At the PBE level, a (110)-oriented surface of fcc copper (film thickness 7.5 Å) (remark: doubtful) shows a density of states within about 0.2 eV of the Fermi energy of 0.326 states/eV per atom.
According to PBEsol, a (001)-oriented surface of η-Sn4Au (Ccce) (film thickness 9.8 Å) has a density of states within about 0.2 eV of the Fermi energy of 0.463 states/eV per atom.
At the PBEsol level, MoW (P21/m) shows a density of states within about 0.2 eV of the Fermi energy of 0.516 states/eV per atom and an average band velocity magnitude at E_F of 7.386 10⁵ m/s.
According to LDA, GaSc (Pm-3m) has a density of states within about 0.2 eV of the Fermi energy of 0.474 states/eV per atom and an average band velocity magnitude at E_F of 3.935 10⁵ m/s.
According to LDA, a (010)-oriented surface of TiZrSi2 (P21/m) (film thickness 5.5 Å) has a density of states within about 0.2 eV of the Fermi energy of 0.542 states/eV per atom.
At the PBEsol level, a (110) surface slab of NiRuSi2 (~8 Å thick, outermost Ru replaced by Ir) shows a density of states within about 0.2 eV of the Fermi energy of 0.492 states/eV per atom.
According to LDA, a (100)-oriented surface of InNi2Sb (Pmn21) (film thickness 5.7 Å) has a density of states within about 0.2 eV of the Fermi energy of 0.689 states/eV per atom.
According to PBEsol, a (100)-oriented surface of NiCoIrSi6 (I4mm) (film thickness 5.7 Å) has a density of states within about 0.2 eV of the Fermi energy of 0.387 states/eV per atom.
At the r2SCAN level, Fe2Si (I4/mmm) shows a density of states within about 0.2 eV of the Fermi energy of 0.663 states/eV per atom, an average band velocity magnitude at E_F of 3.460 10⁵ m/s, a spin polarisation of the electronic states near the Fermi level of -27.40 % and a highest spin magnetic moment among all atomic sites of 1.811 μ_B.
At the r2SCAN level, the (100) surface of Ta2Ga3 (P4/m) (9.5 Å film) shows a density of states within about 0.2 eV of the Fermi energy of 0.433 states/eV per atom.
According to AM05, the (0001) surface of D019 WCo3 (P63/mmc) (4.1 Å film) has a density of states within about 0.2 eV of the Fermi energy of 1.153 states/eV per atom, a spin polarisation of the electronic states near the Fermi level of -70.72 % and a highest spin magnetic moment among all atomic sites of 0.750 μ_B.
According to PBEsol, a (100)-oriented surface of MoTaN2 (Imm2) (film thickness 5.8 Å) has a density of states within about 0.2 eV of the Fermi energy of 0.531 states/eV per atom.
According to LDA, a (110)-oriented surface of rock-salt indium(II) selenide (Fm-3m) (film thickness 8.4 Å) has a density of states within about 0.2 eV of the Fermi energy of 0.211 states/eV per atom.
At the PBE level, a (110)-oriented surface of CrSi2 (chromium disilicide) (I4/mmm) (film thickness 6.5 Å) (remark: doubtful) shows a density of states within about 0.2 eV of the Fermi energy of 0.936 states/eV per atom.
According to PBE+D3(BJ), the (11-20) surface of SrCu2Ga (R-3m) (6.4 Å film) has a density of states within about 0.2 eV of the Fermi energy of 0.634 states/eV per atom.
According to r2SCAN+rVV10, a free-standing 2D crystal of In2Te3 (diindium tritelluride) (R-3m) (layer number N = 1) has a density of states within about 0.2 eV of the Fermi energy of 0.314 states/eV per atom.